Calculations on SrFePbBi in I4/mmm, tetragonal with PBEsol (remark: not the ground state) yield a density of electronic states g(E) within roughly 0.2 eV on either side of the Fermi level of 1.096 states/eV per atom, a spin polarization around the Fermi energy of -36.04 % and a maximum site-projected spin moment of 2.556 μB.

With PBEsol, we obtain for BaSrPb2O6 in P4/mmm (remark: doubtful) a density of electronic states g(E) within roughly 0.2 eV on either side of the Fermi level of 0.145 states/eV per atom.

With r2SCAN+rVV10, we obtain for Ti2V2Si3Ge in Pm, monoclinic a density of electronic states g(E) within roughly 0.2 eV on either side of the Fermi level of 0.637 states/eV per atom.

With PBEsol, we obtain for KFeSSe in Cc, monoclinic (under biaxial strain of +1.2% in the (001) plane) (remark: not the ground state) a density of electronic states g(E) within roughly 0.2 eV on either side of the Fermi level of 0.471 states/eV per atom, a spin polarization around the Fermi energy of 39.53 %, a maximum site-projected spin moment of 2.255 μB, an E(ε) − E(0) of 0.946 meV per atom and a mean in-plane stress (negative in compression) of 0.489 GPa.

With r2SCAN+rVV10, we obtain for a two-dimensional structure of TaWSe2S2 a density of electronic states g(E) within roughly 0.2 eV on either side of the Fermi level of 0.410 states/eV per atom.

With PBEsol, we obtain for Ca2CuO3 in Immm, orthorhombic (under +3.6% shear between [001] and [100]) a density of electronic states g(E) within roughly 0.2 eV on either side of the Fermi level of 0.117 states/eV per atom, an E(ε) − E(0) of 2.380 meV per atom and a shear stress τ of 1.715 GPa.

Calculations on In3GaNSb3 in Pmm2, orthorhombic with r2SCAN+rVV10 yield a density of electronic states g(E) within roughly 0.2 eV on either side of the Fermi level of 0.172 states/eV per atom.

With r2SCAN+rVV10, we obtain for Nb2Cr2CN in P4mm (-3% uniaxial strain along [100]) a density of electronic states g(E) within roughly 0.2 eV on either side of the Fermi level of 0.376 states/eV per atom.

With r2SCAN, we obtain for Ag2CuSn in P3m1 (at 5 GPa) (remark: doubtful) a density of electronic states g(E) within roughly 0.2 eV on either side of the Fermi level of 0.294 states/eV per atom.

With TPSS, we obtain for ZnCu2P2 in I4/mmm, tetragonal (constrained to the LiCu2P2 lattice) a density of electronic states g(E) within roughly 0.2 eV on either side of the Fermi level of 0.299 states/eV per atom.

Calculations on RhCuAl2 in P4/mmm with PBE yield a density of electronic states g(E) within roughly 0.2 eV on either side of the Fermi level of 0.308 states/eV per atom, an average Fermi velocity of 6.988 10⁵ m/s, a polycrystalline shear modulus in the Voigt-Reuss-Hill approximation of 63.23 GPa, a polycrystalline Young's modulus (Hill) of 166.2 GPa, an elastic constant C11 of 200.7 GPa and an elastic constant C12 of 120.3 GPa.

With LDA, we obtain for NiAs-type MoN a density of electronic states g(E) within roughly 0.2 eV on either side of the Fermi level of 0.459 states/eV per atom and an average Fermi velocity of 7.047 10⁵ m/s.